First-principles data

compound, space group, case, theory, remark, result
rhombohedral La₂PbI₂, "R-3m, rhombohedral", +1% biaxial strain in the (001) plane, r2SCAN+D3(BJ), -, optical absorption threshold at 10 per micron 0.828 eV; reflectance (589 nm) 24.69 %; 589 nm refractive index 2.595; imaginary refractive index (589 nm) 0.927; 193 nm refractive index 1.572; imaginary refractive index (193 nm) 1.764
CaFeAgSi2, I-4m2, -, PET-OMat-S (machine-learned potential), not the ground state, average volume per atom 17.5 Å^3/atom
monoclinic InSb₂Se₄, "C2/m, monoclinic", C2/m order with 40% unlike pairs, OFR2, -, "near-Fermi-level density of states (DOS, window half-width ≈ 0.4 eV) 0.368 states/eV per atom"
tetragonal La₂NiAl₄Ge₂, "I4/mmm, tetragonal", +2.4% biaxial strain in the (100) plane, PBEsol, -, average volume per atom 20.3 Å^3/atom
trigonal NiPd₃InSb, "P3m1, trigonal", -, PBEsol, -, ΔEf -0.33 eV per atom
tetragonal Ba₂CuF₆, "I4/mmm, tetragonal", -, HSE06, -, net magnetization 0.11 μB/atom
hexagonal Zr₃C, "P6₃22, hexagonal", -, r²SCAN, -, ΔEf -0.48 eV per atom
orthorhombic Sc₂Pt₂Al, "Immm, orthorhombic", -, OFR2, -, average volume per atom 18.0 Å^3/atom